Calculated properties

- Rh(100): BHOC(CH3)(CHC(CH3)(O))* -> BOC(CH3)(CHC(CH3)(O))* + H*: harmonic transition-state theory on rev-vdW-DF2 (remark: this method missed its lab check on barriers) log10 of the backward rate constant in site⁻¹ s⁻¹ at 300 °C and unit coverages 5.1
- decomposition of surface-bound CH3CH2I to surface-bound CH2CH2I and H on Ru(0001) with 2.9 coadsorbed PF3 per nm², 1.02 nm² cell: harmonic transition-state theory on r2SCAN+rVV10//rev-vdW-DF2 (remark: the same calculation in rev-vdW-DF2 missed its lab check on clean surfaces' barriers; an adsorbed state may be short-lived) log10 of the backward rate constant in site⁻¹ s⁻¹ at 300 °C and unit coverages 3.6
- surface reaction Si3H8* + Br* ⟶ SiH3SiH2SiH2* + HBr* over Si-terminated Mo3Si(110) with 7.4 nm⁻² of preadsorbed Br, 1.35 nm² cell: harmonic transition-state theory on r2SCAN+rVV10//rev-vdW-DF2 (remark: the same calculation in rev-vdW-DF2 missed its lab check on clean surfaces' barriers; the barrier may be too high, as the path starts above the reactants' lowest state; the layer rearranges into a higher form than its reference, and a lower one may exist) log10 of the backward rate constant in site⁻¹ s⁻¹ at 300 °C and unit coverages -5.2
- reaction C6H6* → cyclo[CCHCHCHCHCH]* + H* on Si-terminated tetragonal WSi2(112) precovered with 14.5 Si per nm², 1.24 nm² cell: harmonic transition-state theory on RPBE//rev-vdW-DF2 (remark: the surface itself rearranges; the layer rearranges into a lower form than its reference; the search may have missed a lower arrangement of the layer) log10 of the backward rate constant in site⁻¹ s⁻¹ at 300 °C and unit coverages -3.2